Calculated properties

Crystal, Case, Theory, Mean separation of the defect's beryllium atom from 2 neighbouring oxygen atoms [Å], Total spin moment m_spin [Bohr magnetons]
beta-gallium oxide, "Be_Ga-Sn_Ga pair, charge state +1, occupying a 4-coordinated and a 6-coordinated Ga site, Cs point symmetry", DFT (r2SCAN), 1.606, 1